[r²SCAN+U] Li6Mn5SbO12 (C2, #5): energy above hull (E_hull) = 57 meV atom⁻¹, ρ = 4.18 g/cm^3, energy of formation including the spin-orbit interaction = -2.060 eV/atom
[r2SCAN] LiMg2Ir (Fm-3m, #225): absorption cross section per particle volume (C_abs/V) for a small sphere immersed in water, 400 to 700 nm = 20 μm²/μm³, absorption cross section per particle volume (C_abs/V) for a small sphere immersed in water, 700 to 1350 nm = 4.3 μm²/μm³